{"compound": "PtGa", "system": "(001) slab, about 8 Å thick, with Al for the outermost Pt", "method": "DFT-PBE", "mean density of states in a window of roughly ±0.2 eV centred on EF [states/eV per atom]": 0.303}
{"compound": "Ag2CuAl", "space_group": "P3m1", "system": "(11-20) surface, 7.1 Å film", "method": "DFT-PBEsol", "remark": "doubtful", "mean density of states in a window of roughly ±0.2 eV centred on EF [states/eV per atom]": 0.267}